Computed values

trigonal SrAlGeH (P-3m1, #164) was studied in r2SCANh, where its mean atomic volume equals 19.6 Å3/atom.

Within r2SCAN+rVV10, orthorhombic TlAgHgTeSe (Pnma, #62) is found to have a mean atomic volume of 28.2 Å3/atom.

Within DFT (PBE), rhombohedral LuB (R-3m, #166) is found to have a mean atomic volume of 15.6 Å3/atom.

Within r2SCAN meta-GGA, tetragonal LiFe2Co4Al (P4/mmm, #123) is found to have a mean atomic volume of 11.1 Å3/atom.